r2SCAN+rVV10 run on free-standing rutile (P42/mnm) SnO₂(101) slab with 6 cation layers, uncovered surfaces (remark: not checked against measurements) finished: mean QTAIM charge of the cations in cation plane 1 from the surface (top and bottom averaged) = 2.47 e, mean QTAIM charge of the cations in cation plane 2 from the surface (top and bottom averaged) = 2.60 e, mean QTAIM charge of the cations in cation plane 3 from the surface (top and bottom averaged) = 2.60 e